Calculated properties

We ran MS-B86bl on SrAuCuGe2 (I-4m2) ((001)-plane biaxial strain: +0.75%) and found that its density of states within about 0.2 eV of the Fermi energy is 0.314 states/eV per atom, its E(ε) − E(0) is 0.607 meV/atom and its avg. in-plane stress (+ = tension) is 0.916 GPa.
We ran HSE06 on Rh2Pt (Immm) and found that its density of states within about 0.2 eV of the Fermi energy is 1.142 states/eV per atom and its Fermi velocity averaged over the Fermi surface is 5.012 10⁵ m/s.
We ran PBEsol on HfTaPtSe6 (P3m1) and found that its density of states within about 0.2 eV of the Fermi energy is 0.291 states/eV per atom.
When HfSn2Te6 (P-3m1) (-1% biaxial strain in the (0001) plane) is calculated with r2SCAN+D3(BJ), the density of states within about 0.2 eV of the Fermi energy is 0.251 states/eV per atom, the E(ε) − E(0) is 1.708 meV/atom and the avg. in-plane stress (+ = tension) is -0.925 GPa.
We ran HISS on Sc2Sn (P63/mmc) and found that its density of states within about 0.2 eV of the Fermi energy is 1.070 states/eV per atom.
We ran r2SCAN on Zn2Ga2Sn (P-3m1) (on the lattice of Au2Ga2Sn) and found that its density of states within about 0.2 eV of the Fermi energy is 0.393 states/eV per atom, its polarization-averaged intraband plasma energy is 9.130 eV, its bare in-plane plasma frequency ωp,ab is 8.420 eV, its Drude ħω_p (c-axis component) is 10.40 eV, its orientation-averaged ρλ product is 8.028 10⁻¹⁶ Ω m² and its bulk resistivity × MFP, basal plane is 9.380 10⁻¹⁶ Ω m².
When ZrPt2Se4Te2 (P3m1) is calculated with r2SCAN+rVV10+SOC, the density of states within about 0.2 eV of the Fermi energy is 0.197 states/eV per atom.
When WSTe (P-3m1) is calculated with HSE06, the density of states within about 0.2 eV of the Fermi energy is 0.265 states/eV per atom.
We ran r2SCAN on CaIr2SiSn (I4mm) and found that its density of states within about 0.2 eV of the Fermi energy is 0.271 states/eV per atom.
When SrCu4P2 (R-3m) is calculated with optB88-vdW, the density of states within about 0.2 eV of the Fermi energy is 0.194 states/eV per atom.
When Nb2Fe (P-3m1) (lattice fixed to that of Nb2Ru) is calculated with HSE12s (remark: doubtful: the cell isn't fully relaxed), the density of states within about 0.2 eV of the Fermi energy is 0.869 states/eV per atom, the spin polarization around the Fermi energy is -1.74 % and the max. atomic spin moment ms is 3.297 μ_B.
We ran WC on Ta3V (P2/m) and found that its density of states within about 0.2 eV of the Fermi energy is 1.519 states/eV per atom and its Fermi velocity averaged over the Fermi surface is 3.593 10⁵ m/s.
When TaNb2Cr2Mo (Cmmm) ((010)-plane biaxial strain: -1.2%) is calculated with LDA, the density of states within about 0.2 eV of the Fermi energy is 0.734 states/eV per atom, the E(ε) − E(0) is 4.836 meV/atom and the avg. in-plane stress (+ = tension) is -4.606 GPa.
When RhCoAl2 (Fm-3m) is calculated with LDA, the density of states within about 0.2 eV of the Fermi energy is 0.379 states/eV per atom, the Fermi velocity averaged over the Fermi surface is 3.996 10⁵ m/s, the modulus of rigidity (Hill average) is 103.8 GPa, the VRH-averaged elastic modulus E is 268.0 GPa, the C11 is 312.7 GPa and the C12 is 164.8 GPa.
We ran AM05 on TaNiSi (F-43m) and found that its density of states within about 0.2 eV of the Fermi energy is 0.741 states/eV per atom and its Fermi velocity averaged over the Fermi surface is 3.835 10⁵ m/s.
We ran WC+SOC on FeGa (Pm-3m) (on the lattice of FeAl) and found that its density of states within about 0.2 eV of the Fermi energy is 1.144 states/eV per atom, its Fermi velocity averaged over the Fermi surface is 2.782 10⁵ m/s and its max. atomic spin moment ms is 0.699 μ_B.
We ran LDA on CoNiIn2 (P4/mmm) and found that its density of states within about 0.2 eV of the Fermi energy is 0.589 states/eV per atom, its Fermi velocity averaged over the Fermi surface is 4.441 10⁵ m/s, its spin polarization around the Fermi energy is -10.77 % and its max. atomic spin moment ms is 0.673 μ_B.
We ran rMS-RPBEl on TiV6Ga (Amm2) and found that its density of states within about 0.2 eV of the Fermi energy is 1.214 states/eV per atom.
When TiNiCo4 (F-43m) is calculated with r2SCAN (remark: doubtful), the density of states within about 0.2 eV of the Fermi energy is 1.117 states/eV per atom, the spin polarization around the Fermi energy is -63.24 % and the max. atomic spin moment ms is 1.804 μ_B.
We ran r2SCAN+rVV10 on ZrInSe (P4/nmm) and found that its density of states within about 0.2 eV of the Fermi energy is 0.449 states/eV per atom.
We ran r2SCAN on CaCu2Zn3 (P6/mmm) and found that its density of states within about 0.2 eV of the Fermi energy is 0.398 states/eV per atom, its polarization-averaged intraband plasma energy is 6.652 eV, its bare in-plane plasma frequency ωp,ab is 5.928 eV, its Drude ħω_p (c-axis component) is 7.902 eV, its orientation-averaged ρλ product is 10.69 10⁻¹⁶ Ω m² and its bulk resistivity × MFP, basal plane is 13.14 10⁻¹⁶ Ω m².
We ran optB88-vdW on Nb8Ir (I4/mmm) and found that its density of states within about 0.2 eV of the Fermi energy is 0.846 states/eV per atom.
When Ba3AlO (Pm-3m) is calculated with TM, the density of states within about 0.2 eV of the Fermi energy is 0.995 states/eV per atom.
We ran optB88-vdW on TiRu2RhAl2 (Cmmm) and found that its density of states within about 0.2 eV of the Fermi energy is 0.377 states/eV per atom.